DFT results

crystal & symmetry & functional & result \\
\hline
Ti-Mn-Bi compound Ti4MnBi2 & I4/mcm, no. 140 & DFT-r2SCAN & volume 20.0 Å³ per atom \\
Bi3InS6 (bismuth indium sulfide) & P21/m, no. 11 & DFT-HSE06 & calculated least direct gap 1.78 eV; calculated band gap with spin-orbit coupling 1.36 eV \\
La3NdO6 (lanthanum neodymium oxide) & R-3, no. 148 & DFT-HSE06 & density 6.04 g/cm³; energy above competing phases 19 meV/atom \\
MgHf5N6 (magnesium hafnium nitride) & C2/m, no. 12 & DFT-PBEsol & bulk modulus 261 GPa \\